DFT results

When the gas-phase dissociative ionization e⁻ + InMe(dmae) → In(dmae)⁺ + CH3 + 2 e⁻ (dmae: 2-dimethylaminoethoxo) is calculated with PBE0-D3(BJ)//ωB97X-D3(BJ) (remark: not checked against measurements), the Eth (thermochemical, 0 K) is 8.25 eV.

When the gas-phase reaction BMe2(NHiPr) → BHMe2 + HN=CMe2 is calculated with transition-state theory on PBE0-D3(BJ) (remark: not checked against measurements; the saddle lies below the separated products), the log10 of the high-pressure-limit rate constant in s⁻¹ at 200 °C is -11.0, the log10 of the high-pressure-limit rate constant in s⁻¹ at 300 °C is -6.7 and the log10 of the high-pressure-limit rate constant in s⁻¹ at 400 °C is -3.7.